According to HSE06, on the structure from r2SCAN, of the electrons alone, at long wavelengths, Gd2Ni2O7 in Fd-3m has a HSE06-calculated refractive-index anisotropy Δn of 0.000 and a n$_{HSE06}$ of 3.025.
At the DFT-HSE06 level, tetragonal caesium azide in I4/mcm, tetragonal shows a calculated minimum direct energy gap of 5.49 eV.
At the r2SCAN+rVV10 level, NiPtS2Br2 in P-3m1 (remark: without scattering by spins) shows a direction-averaged phonon thermal conductivity of the isotopically pure crystal at 300 K from the Boltzmann transport equation with r2SCAN of 28.76 W/(m K).
According to linear response in r2SCAN, Zr$_{2}$Nb$_{4}$In in I4/mmm, tetragonal has a total EPC strength of 1.24.
At the DFT-r2SCAN level, ordered Hf$_{0.5}$Ti$_{0.5}$O$_{2}$ in Pnc2, orthorhombic shows a net magnetic moment μ of 0.00 μB per atom.
According to DFT-r2SCAN, the (011) facet of ScPtBe in Cmcm, orthorhombic has a surface energy σ of 1.62 J m⁻².
According to DFT-r2SCAN, the (010) facet of SRO327 in Ccce, orthorhombic has a surface energy σ of 0.70 J m⁻².
According to DFT-r2SCAN, the (001) surface of Zn14Ta13S15 in P-4m2 has a surface energy σ of 0.46 J m⁻².
According to DFT-r2SCAN, NaTaSi$_{2}$O$_{7}$ in Pc, monoclinic has a net magnetic moment μ of 0.00 μB per atom.
At the r2SCAN+rVV10 level, Na$_{12}$Bi$_{4}$O$_{11}$ in Cm, monoclinic shows a mass density of 4.92 g/cm3, a signed distance to the hull of all other phases (positive above) of 34 meV per atom and a cohesive energy of 3.54 eV per atom.
According to DFT-r2SCAN, the (11$\bar{2}$0) facet of LiLa$_{2}$Mg$_{16}$ in R3m, rhombohedral has a surface energy σ of 0.86 J m⁻².
At the DFT-HSE06 level, ordered OsTe$_{0.75}$Se$_{1.25}$ in Pm, monoclinic shows a calculated energy gap of 1.12 eV.
According to DFT-HSE06, HgIn2Se2 in P-6m2 has a calculated minimum direct energy gap of 1.40 eV.
At the r2SCAN+rVV10 level, As2TeS2 in P21/c shows a signed distance to the hull of all other phases (positive above) of 9 meV per atom.
At the DFT-r2SCAN level, RbBa2TiO4F in I4/mcm shows a net magnetic moment μ of 0.00 μB per atom.
At the DFT-r2SCAN level, Li$_{4}$Ti$_{3}$S$_{8}$ in R$\bar{3}$m, rhombohedral shows a cell volume per atom of 17.1 Å³ per atom.
According to DFT-r2SCAN, Ni7Pd in Fm-3m has a formation energy of 0.04 eV per atom.
At the r2SCAN+rVV10 level, K$_{2}$Cd$_{2}$Te$_{3}$ in P4$_{1}$2$_{1}$2, tetragonal shows a formation energy of -0.85 eV per atom.
At the r2SCAN+U level, Fe$_{5}$O$_{6}$ in P2$_{1}$, monoclinic shows a shear modulus μ of 50 GPa and a modulus of elasticity of 135 GPa.
According to DFT-r2SCAN, ScInS$_{2}$ in R$\bar{3}$m, rhombohedral has a net magnetic moment μ of 0.00 μB per atom.
At the r2SCAN, from the Fermi surface level, Au$_{3}$Hg in Pm$\bar{3}$m, cubic shows an average Drude plasma frequency of 8.30 eV.
According to DFT-r2SCAN, VOsSb$_{3}$ in P$\bar{4}$c2, tetragonal has a calculated minimum direct energy gap of 0.37 eV.
At the DFT-PBEsol level, Mo$_{2}$Si$_{5}$ in I4/mmm, tetragonal shows a compression modulus of 196 GPa.
According to DFT-r2SCAN, V2BeB5 in Cm has a formation energy of -0.47 eV per atom.
At the Boltzmann equation in r2SCAN+U level, LiAgCu$_{2}$O$_{4}$ in C2/m, monoclinic (temperature: 300) shows a κ$_{l}$,avg (300 K, phonon BTE, r2SCAN+U) of 10.11 W/(m K), a lowest directional κ$_{L}$ at 300 K (r²SCAN+U) of 2.70 W/(m K), a lattice thermal conductivity anisotropy κ$_{max}$/κ$_{min}$ at 300 K (r2SCAN+U) of 9, a mean fractional phonon linewidth ⟨Γ/ω⟩ at T = 300 K from r²SCAN+U of 3.9 % and a relative contribution of phonon coherences to the lattice thermal conductivity at 300 K (BTE, r2SCAN+U) of 3.10 %.
According to strained cells' stresses (r2SCAN+rVV10), ScInSe$_{2}$ in R$\bar{3}$m, rhombohedral (temperature: 600, bands: hse06, carriers: holes, doping: 19) has a P-wave modulus (AMSET input) of 86 GPa.
According to linear response in r2SCAN, Zr$_{4}$Mo$_{4}$GeSiC$_{6}$ in P$\bar{6}$m2, hexagonal has a total EPC strength of 1.85.
According to phonons at Γ and the response to a field (r2SCAN), Cu$_{3}$Au$_{3}$Ta$_{2}$Se$_{8}$ in C222, orthorhombic has a relative permittivity ε$_{r}$ (static, AMSET input) of 7.5 and an effective polar optical phonon energy ħω_po of 16 meV.
At the DFT-r2SCAN level, CdGa4ON4 in Cmc21 (temperature: 300) shows a c-axis phonon thermal conductivity κ$_{ph}$ at T = 300 K (Boltzmann transport equation, r²SCAN meta-GGA) of 34.06 W/(m K).
According to r2SCAN+DMFT at 600 K with a fixed double counting, V2Mn5Co2Al3 in I4mm has a relative change in resistivity for a tenfold reduction in the assumed scattering rate of 26 %, a thermoelectric power factor S²σ of the paramagnetic phase at 600 K from DMFT of 0.7 μW/(cm K²) and a paramagnetic-state electron thermal conductivity at 600 K from dynamical mean-field theory of 7.0 W/(m K).
According to r2SCAN+rVV10, from the Fermi surface, YBeGe2 in Cmcm has an average Drude plasma frequency of 5.77 eV.
According to DFT-r2SCAN, the (0001) surface of In2Ga3O7 in P63/mmc has an E$_{vac}$ − E$_{F}$ of 3.25 eV.